DFT results

DD-PBE0 on HSE06 geometries gives a nitrogen–tin defect pair ($\mathrm{N_{As}}$–$\mathrm{Sn_{Ga}}$) in ZB gallium arsenide (charge 0, spin 1/2, about C3v symmetry, nucleus: N with 3 Ga at 2.03 Å and 1 Sn at 2.37 Å, part of the defect and with the most spin) (remark: a mean over unlike nuclei or directions) an isotropic ¹⁴N hfcc of 109 MHz, a nitrogen-14 anisotropic hyperfine parameter (A∥ − a)/2 of 7.11 MHz, a quadrupolar coupling constant C$_{Q}$ for nitrogen-14 of -0.36 MHz and a Voronoi spin population of the atom of 0.184 electrons.